First-principles data

NaGdF₄ in I4₁/amd by r²SCAN => effective density of valence states at 300 K 8.3e+19 per cm³, distance to the next valence band of its spin 0.09 eV, distance to the valence top of the other spin 0.52 eV
Na₃Cd₂IrO₆ in C2/m by r²SCAN => bulk over shear modulus 1.99, longitudinal sound speed 4.87 km/s, transverse sound speed 2.67 km/s, mean sound speed 2.98 km/s, Debye temperature 384 K, minimum lattice thermal conductivity 1.1 W/(m K)
Mn₉Co₇ in Pm3̄m by r²SCAN => states at the Fermi level 0.62 per eV per atom
AuIrBr₄ in C2/c by r²SCAN+rVV10 => energy of formation -0.21 eV/atom
Tl₃Pr₂DyTe₆ in C2/m by r²SCAN+rVV10 shifted to the HSE06 gap (remark: 4f levels left out) => theoretical onset above band gap 1.22 eV, onset of direct absorption at 10 per μm 2.71 eV, direct absorption at 589 nm 0.20 per μm, efficiency of an ideal solar cell 0.5 μm thick by direct absorption 6.7 %
Ca₂ZrTiSi₂O₁₀ in P1̄ by r²SCAN => hole mass (at 5° from [111]) 2.2 m_e, hole mass (at 20° from [11−1]) 3.5 m_e, hole mass (at 17° from [1−10]) 9.7 m_e
Y₄GeTe₃ in I4/mmm by r²SCAN+rVV10 => mean interband ε2 from 800 to 2500 nm 7.3
C₁₀H₁₃ClN₄O in Cc by r²SCAN+rVV10 => distance to the next valence band 0.00 eV